{"formula": "GeI₂Cl", "sg": "C2/m, #12", "case": "(021) slab", "xc": "r2SCAN+rVV10", "surface formation energy [J/m²]": 0.11}
{"formula": "BeK₄As₂", "sg": "R-3m, #166", "case": "(0001) slab", "xc": "r2SCAN+rVV10", "surface formation energy [J/m²]": 0.23}
{"formula": "SnZn₇Mg₄₀N₃₂", "sg": "Imm2, #44", "case": "(121) slab", "xc": "r²SCAN", "remark": "may be polar", "surface formation energy [J/m²]": 1.24}
{"formula": "NbNiSr₂O₆", "sg": "I4/m, #87", "case": "(110) slab", "xc": "r²SCAN", "surface formation energy [J/m²]": 1.35}
{"formula": "NbZr₄C₄", "sg": "I4/m, #87", "case": "(310) slab", "xc": "GGA-PBEsol", "surface formation energy [J/m²]": 1.99}
{"formula": "Sr24Hf5SiO36", "sg": "P-3", "case": "(11-21) surface", "xc": "r²SCAN", "surface formation energy [J/m²]": 0.99}
{"formula": "Ca16HfGe15N32", "sg": "I-4", "case": "(101) surface", "xc": "r²SCAN", "surface formation energy [J/m²]": 1.61}
{"formula": "Al₃Co₇", "sg": "C2/m, #12", "case": "(310) slab", "xc": "r²SCAN", "surface formation energy [J/m²]": 2.46}
{"formula": "TaTiN", "sg": "P2/m, #10", "case": "(10-2) slab", "xc": "r²SCAN", "surface formation energy [J/m²]": 2.55}
{"formula": "Cd₂SiTe₄", "sg": "I-4, #82", "case": "(102) slab", "xc": "r²SCAN", "surface formation energy [J/m²]": 0.37}
{"formula": "AuLaO₃", "sg": "Pbcm, #57", "case": "(101) slab", "xc": "r²SCAN", "surface formation energy [J/m²]": 0.97}
{"formula": "GaFe₄Mn", "sg": "P-1, #2", "case": "(011) slab", "xc": "r²SCAN", "surface formation energy [J/m²]": 2.17}
{"formula": "MnYB", "sg": "Cmcm, #63", "case": "(131) slab", "xc": "r²SCAN", "surface formation energy [J/m²]": 0.92}
{"formula": "CaAg2Bi2", "sg": "Cmcm", "case": "(041) surface", "xc": "r²SCAN", "surface formation energy [J/m²]": 0.49}
{"formula": "Mo₂MgO₇", "sg": "P2₁/c, #14", "case": "(11-2) slab", "xc": "r²SCAN", "surface formation energy [J/m²]": 0.34}
{"formula": "Fe2GeSi", "sg": "P4/mmm", "case": "(102) surface, no spin", "xc": "r²SCAN", "surface formation energy [J/m²]": 1.42}